Td-WSe2 (Pmn21) / LDA (VWN) (remark: doubtful: it includes the strain energy of another functional's geometry) / ΔE relative to 2H 107.9 meV/atom